{"compound": "tetragonal intermetallic MgWPt2", "space_group": "P4/mmm", "method": "SCAN+rVV10", "volume [Å³/atom]": 15}